Simulation summary

The (011) surface of Nb5InC2 (space group Immm) was studied in r2SCAN meta-GGA, where its work function φ equals 3.8 eV.
Ni₅Pt₄ (301) (space group I4/mmm) was studied in r2SCAN meta-GGA, where its work function φ equals 5.0 eV.
The (10-10) surface of Re2C (space group P63/mmc) was studied in r2SCAN meta-GGA, where its work function φ equals 5.1 eV.
Within r2SCAN meta-GGA, Sr₂PdAl₂ (110) (space group C2/c) is found to have a work function φ of 2.5 eV.
Within r2SCAN meta-GGA, η2-CuAl (40-1) is found to have a work function φ of 4.4 eV.
YRh₃ (11-22) (space group P6₃/mmc) was studied in r2SCAN meta-GGA, where its work function φ equals 4.0 eV.
TiW₇ (11-20) (space group R-3m) was studied in r²SCAN+rVV10, where its work function φ equals 4.9 eV.
The (01-18) surface of Ca3LaIn4 (space group R-3m) was studied in r²SCAN+rVV10, where its work function φ equals 3.2 eV.